Simulation summary

PET-OMAD-S (machine-learned potential) run on Ca4BiTe2Br [I4/mmm] finished: bulk modulus = 37 GPa
hybrid DFT (HSE06) run on TiAgZnIn(110) [P4mm], d_slab = 8.4 Å finished: calculated band gap = 0.00 eV